Calculated properties

Q: What does r2SCAN+rVV10 give for C7H9N3O [No. 14]?
A: The electric field gradient V_zz at O is 12.2 ×10²¹ V/m², the EFG asymmetry parameter η at the O site is 0.87, the size of the O NMR quadrupolar coupling C_Q is 7.55 MHz and the maximum oxygen nuclear quadrupole resonance (NQR) frequency is 2.04 MHz.

Task: estimate the DFT (r2SCAN) result for AlAu5Mg2 [No. 55].
Answer: electric field gradient V_zz at Mg 0.27 ×10²¹ V/m², EFG asymmetry parameter η at the Mg site 0.30, size of the Mg NMR quadrupolar coupling C_Q 1.31 MHz, maximum magnesium nuclear quadrupole resonance (NQR) frequency 0.387 MHz, electric field gradient V_zz at Al 1.07 ×10²¹ V/m² and EFG asymmetry parameter η at the Al site 0.66

Task: estimate the r2SCAN+U result for cubic manganese hexafluorozirconate.
Answer: electric field gradient V_zz at Mn 0.00 ×10²¹ V/m², electric field gradient V_zz at Zr -0.005 ×10²¹ V/m², EFG asymmetry parameter η at the Zr site 0.00, size of the Zr NMR quadrupolar coupling C_Q 0.022 MHz, maximum zirconium nuclear quadrupole resonance (NQR) frequency 0.007 MHz and electric field gradient V_zz at F 6.14 ×10²¹ V/m²

Q: What does r2SCAN+U give for CrGeLaO5 [No. 55]?
A: The electric field gradient V_zz at La is -12.3 ×10²¹ V/m², the EFG asymmetry parameter η at the La site is 0.95, the size of the La NMR quadrupolar coupling C_Q is 61.1 MHz, the maximum lanthanum nuclear quadrupole resonance (NQR) frequency is 11.8 MHz, the electric field gradient V_zz at Cr is 1.10 ×10²¹ V/m² and the EFG asymmetry parameter η at the Cr site is 0.05.

Task: estimate the r2SCAN+U result for Be3Ge3Mn4O12S [No. 218].
Answer: electric field gradient V_zz at Be 0.024 ×10²¹ V/m², EFG asymmetry parameter η at the Be site 0.00, size of the Be NMR quadrupolar coupling C_Q 0.030 MHz, maximum beryllium nuclear quadrupole resonance (NQR) frequency 0.015 MHz, electric field gradient V_zz at Mn -1.56 ×10²¹ V/m² and EFG asymmetry parameter η at the Mn site 0.00

Q: What does DFT (r2SCAN) give for silver indium sulfide [No. 166]?
A: The electric field gradient V_zz at Ag is -0.168 ×10²¹ V/m², the EFG asymmetry parameter η at the Ag site is 0.00, the electric field gradient V_zz at In is 0.55 ×10²¹ V/m², the EFG asymmetry parameter η at the In site is 0.00, the size of the In NMR quadrupolar coupling C_Q is 10.3 MHz and the maximum indium nuclear quadrupole resonance (NQR) frequency is 1.71 MHz.

Task: estimate the DFT (r2SCAN) result for CaAu4Al3 [P4/mmm].
Answer: electric field gradient V_zz at Ca -0.49 ×10²¹ V/m², EFG asymmetry parameter η at the Ca site 0.00, size of the Ca NMR quadrupolar coupling C_Q 0.479 MHz and maximum calcium nuclear quadrupole resonance (NQR) frequency 0.103 MHz

Q: What does r2SCAN+rVV10 give for KYCu2Sb2 [P-3m1]?
A: The electric field gradient V_zz at Cu is 5.92 ×10²¹ V/m², the EFG asymmetry parameter η at the Cu site is 0.00, the size of the Cu NMR quadrupolar coupling C_Q is 31.5 MHz, the maximum copper nuclear quadrupole resonance (NQR) frequency is 15.7 MHz, the electric field gradient V_zz at Sb is -8.14 ×10²¹ V/m² and the EFG asymmetry parameter η at the Sb site is 0.00.

Task: estimate the r2SCAN+U+rVV10 result for CdCl8Mn2Sn [No. 10].
Answer: electric field gradient V_zz at Cd 3.33 ×10²¹ V/m², EFG asymmetry parameter η at the Cd site 0.71, electric field gradient V_zz at Mn 1.05 ×10²¹ V/m², EFG asymmetry parameter η at the Mn site 0.78, size of the Mn NMR quadrupolar coupling C_Q 8.39 MHz and maximum manganese nuclear quadrupole resonance (NQR) frequency 2.30 MHz

Task: estimate the DFT (r2SCAN) result for Y5Zn2 [No. 15].
Answer: electric field gradient V_zz at Zn 4.32 ×10²¹ V/m², EFG asymmetry parameter η at the Zn site 0.60, size of the Zn NMR quadrupolar coupling C_Q 12.7 MHz and maximum zinc nuclear quadrupole resonance (NQR) frequency 3.60 MHz

Task: estimate the DFT (r2SCAN) result for Au2GaZn3 [No. 26].
Answer: electric field gradient V_zz at Ga -3.77 ×10²¹ V/m², EFG asymmetry parameter η at the Ga site 0.21, size of the Ga NMR quadrupolar coupling C_Q 15.6 MHz and maximum gallium nuclear quadrupole resonance (NQR) frequency 7.85 MHz

Task: estimate the DFT (r2SCAN) result for Mg4PdAg5 [C2/m].
Answer: electric field gradient V_zz at Pd -5.77 ×10²¹ V/m², EFG asymmetry parameter η at the Pd site 0.08, size of the Pd NMR quadrupolar coupling C_Q 92.0 MHz and maximum palladium nuclear quadrupole resonance (NQR) frequency 27.6 MHz

Task: estimate the DFT (r2SCAN) result for C2GeTa4 [No. 63].
Answer: electric field gradient V_zz at Ge 4.75 ×10²¹ V/m², EFG asymmetry parameter η at the Ge site 1, size of the Ge NMR quadrupolar coupling C_Q 22.5 MHz, maximum germanium nuclear quadrupole resonance (NQR) frequency 3.43 MHz, electric field gradient V_zz at C -0.91 ×10²¹ V/m² and EFG asymmetry parameter η at the C site 0.12

Task: estimate the DFT (r2SCAN) result for SScSe [No. 4].
Answer: electric field gradient V_zz at S 0.74 ×10²¹ V/m², EFG asymmetry parameter η at the S site 0.55, size of the S NMR quadrupolar coupling C_Q 1.24 MHz and maximum sulfur nuclear quadrupole resonance (NQR) frequency 0.653 MHz

Task: estimate the DFT (r2SCAN) result for OPrSbZn [No. 129].
Answer: electric field gradient V_zz at Zn -1.08 ×10²¹ V/m², EFG asymmetry parameter η at the Zn site 0.00, size of the Zn NMR quadrupolar coupling C_Q 3.18 MHz, maximum zinc nuclear quadrupole resonance (NQR) frequency 0.954 MHz, electric field gradient V_zz at Sb 3.23 ×10²¹ V/m² and EFG asymmetry parameter η at the Sb site 0.00

Q: What does DFT (r2SCAN) give for VMo4Rh5 [Pmmm]?
A: The electric field gradient V_zz at V is 1.64 ×10²¹ V/m², the EFG asymmetry parameter η at the V site is 0.84, the size of the V NMR quadrupolar coupling C_Q is 2.06 MHz and the maximum vanadium nuclear quadrupole resonance (NQR) frequency is 0.408 MHz.

Q: What does DFT (r2SCAN) give for AgLa4Mg [No. 123]?
A: The electric field gradient V_zz at Mg is -0.16 ×10²¹ V/m², the EFG asymmetry parameter η at the Mg site is 0.00, the size of the Mg NMR quadrupolar coupling C_Q is 0.747 MHz, the maximum magnesium nuclear quadrupole resonance (NQR) frequency is 0.224 MHz, the electric field gradient V_zz at Ag is -4.90 ×10²¹ V/m² and the EFG asymmetry parameter η at the Ag site is 0.00.

Task: estimate the r2SCAN+rVV10 result for Cl9Cs3Nb2 [No. 194].
Answer: electric field gradient V_zz at Nb -9.51 ×10²¹ V/m², EFG asymmetry parameter η at the Nb site 0.01, size of the Nb NMR quadrupolar coupling C_Q 73.6 MHz and maximum niobium nuclear quadrupole resonance (NQR) frequency 12.3 MHz

Q: What does r2SCAN+U give for Mn3NbO24P6 [No. 146]?
A: The electric field gradient V_zz at Nb is 0.04 ×10²¹ V/m², the EFG asymmetry parameter η at the Nb site is 0.00, the size of the Nb NMR quadrupolar coupling C_Q is 0.347 MHz and the maximum niobium nuclear quadrupole resonance (NQR) frequency is 0.058 MHz.

Q: What does DFT (r2SCAN) give for Mg8Pd2Ag [C2/m]?
A: The electric field gradient V_zz at Ag is 3.34 ×10²¹ V/m² and the EFG asymmetry parameter η at the Ag site is 0.83.

Task: estimate the DFT (r2SCAN) result for Al2SSi [No. 122].
Answer: electric field gradient V_zz at S 1.13 ×10²¹ V/m², EFG asymmetry parameter η at the S site 0.00, size of the S NMR quadrupolar coupling C_Q 1.90 MHz and maximum sulfur nuclear quadrupole resonance (NQR) frequency 0.948 MHz

Q: What does DFT (r2SCAN) give for Mg2NiRhGe2 [Ibam]?
A: The electric field gradient V_zz at Mg is -1.21 ×10²¹ V/m², the EFG asymmetry parameter η at the Mg site is 0.16, the size of the Mg NMR quadrupolar coupling C_Q is 5.83 MHz, the maximum magnesium nuclear quadrupole resonance (NQR) frequency is 1.74 MHz, the electric field gradient V_zz at Ni is -1.40 ×10²¹ V/m² and the EFG asymmetry parameter η at the Ni site is 0.06.

Q: What does DFT (r2SCAN) give for Al3Cu2NiY2Zr [No. 38]?
A: The electric field gradient V_zz at Y is -3.02 ×10²¹ V/m², the EFG asymmetry parameter η at the Y site is 0.75, the electric field gradient V_zz at Zr is -1.59 ×10²¹ V/m², the EFG asymmetry parameter η at the Zr site is 0.01, the size of the Zr NMR quadrupolar coupling C_Q is 6.75 MHz and the maximum zirconium nuclear quadrupole resonance (NQR) frequency is 2.03 MHz.

Q: What does DFT (r2SCAN) give for BiO3Y [No. 148]?
A: The electric field gradient V_zz at O is 4.18 ×10²¹ V/m², the EFG asymmetry parameter η at the O site is 0.70, the size of the O NMR quadrupolar coupling C_Q is 2.59 MHz and the maximum oxygen nuclear quadrupole resonance (NQR) frequency is 0.719 MHz.

Task: estimate the DFT (r2SCAN) result for Ga3TaZr4 [No. 140].
Answer: electric field gradient V_zz at Zr -3.36 ×10²¹ V/m², EFG asymmetry parameter η at the Zr site 0.78, size of the Zr NMR quadrupolar coupling C_Q 14.3 MHz, maximum zirconium nuclear quadrupole resonance (NQR) frequency 3.92 MHz, electric field gradient V_zz at Ta 4.86 ×10²¹ V/m² and EFG asymmetry parameter η at the Ta site 0.00

Task: estimate the r2SCAN+rVV10 result for Sr2MgPd4Bi3 [P-4m2].
Answer: electric field gradient V_zz at Sr 1.01 ×10²¹ V/m², EFG asymmetry parameter η at the Sr site 0.54, size of the Sr NMR quadrupolar coupling C_Q 7.43 MHz, maximum strontium nuclear quadrupole resonance (NQR) frequency 1.21 MHz, electric field gradient V_zz at Mg 0.85 ×10²¹ V/m² and EFG asymmetry parameter η at the Mg site 0.00

Q: What does DFT (r2SCAN) give for CsO12P3Th2 [No. 15]?
A: The electric field gradient V_zz at Cs is 11.0 ×10²¹ V/m², the EFG asymmetry parameter η at the Cs site is 0.23, the size of the Cs NMR quadrupolar coupling C_Q is 0.909 MHz, the maximum cesium nuclear quadrupole resonance (NQR) frequency is 0.194 MHz, the electric field gradient V_zz at Th is -22.6 ×10²¹ V/m² and the EFG asymmetry parameter η at the Th site is 0.07.

Q: What does r2SCAN+rVV10 give for C13H11CuN3O6 [No. 2]?
A: The electric field gradient V_zz at Cu is -11.1 ×10²¹ V/m², the EFG asymmetry parameter η at the Cu site is 0.43, the size of the Cu NMR quadrupolar coupling C_Q is 58.9 MHz and the maximum copper nuclear quadrupole resonance (NQR) frequency is 30.3 MHz.

Q: What does DFT (r2SCAN) give for SrFeGe3 [I4mm]?
A: The electric field gradient V_zz at Sr is 0.91 ×10²¹ V/m², the EFG asymmetry parameter η at the Sr site is 0.00, the size of the Sr NMR quadrupolar coupling C_Q is 6.70 MHz, the maximum strontium nuclear quadrupole resonance (NQR) frequency is 1.12 MHz, the electric field gradient V_zz at Fe is -2.65 ×10²¹ V/m² and the EFG asymmetry parameter η at the Fe site is 0.00.

Task: estimate the DFT (r2SCAN) result for Ge2MgNd2 [No. 127].
Answer: electric field gradient V_zz at Mg -0.36 ×10²¹ V/m², EFG asymmetry parameter η at the Mg site 0.00, size of the Mg NMR quadrupolar coupling C_Q 1.73 MHz, maximum magnesium nuclear quadrupole resonance (NQR) frequency 0.519 MHz, electric field gradient V_zz at Ge -8.93 ×10²¹ V/m² and EFG asymmetry parameter η at the Ge site 0.98

Q: What does DFT (r2SCAN) give for AlGe2LaPd [No. 119]?
A: The electric field gradient V_zz at Ge is 9.71 ×10²¹ V/m², the EFG asymmetry parameter η at the Ge site is 0.30, the size of the Ge NMR quadrupolar coupling C_Q is 46.0 MHz and the maximum germanium nuclear quadrupole resonance (NQR) frequency is 7.61 MHz.

Q: What does r2SCAN+U give for Na2CuPd2O6 [C2/m]?
A: The electric field gradient V_zz at Na is -0.94 ×10²¹ V/m², the EFG asymmetry parameter η at the Na site is 0.10, the size of the Na NMR quadrupolar coupling C_Q is 2.35 MHz, the maximum sodium nuclear quadrupole resonance (NQR) frequency is 1.18 MHz, the electric field gradient V_zz at Cu is 21.6 ×10²¹ V/m² and the EFG asymmetry parameter η at the Cu site is 0.15.